Calculated properties

* Sc_Ru in the outermost atomic layer of Ru(10-10): r2SCAN+rVV10 on rescaled rev-vdW-DF2 geometries (remark: the same calculation in rev-vdW-DF2 missed its lab check on pure metals) reaction energy ΔE for host + Sc(s) → Sc-substituted host + Ru(s) -2.09 eV, E_seg (vs. equivalent site 4.6 Å deep, negative when this site is preferred) -1.77 eV
* InMe3 adsorbed on fluorinated monoclinic ZrO2(001), with 7.5 bridging F per nm², associative (non-dissociative) adsorption at 0.93 nm⁻²: RPBE-D3//r2SCAN+rVV10 (remark: not checked against measurements) electronic adsorption energy ΔE_ads, exothermic negative -0.68 eV
* O vacancy near the interface of the (001) face of monoclinic HfO2 on amorphous SiO2, 0.5 Å into the monoclinic HfO2 from interface 2, total charge +2, reaction: H in the O vacancy + H on a nearby anion → the vacancy + H2: hybrid DFT (HSE06) (remark: one path at one site in one model; an end point may not be fully relaxed; more than one step, with one saddle converged; not checked against measurements) barrier height for the reverse reaction 0.81 eV
* the reaction CH3OH* → CH3* + OH* on Mo(321) precovered with 6.3 I per nm², 1.11 nm² cell: r2SCAN+rVV10//rev-vdW-DF2 (remark: not checked against measurements) reaction energy with each species adsorbed separately -1.53 eV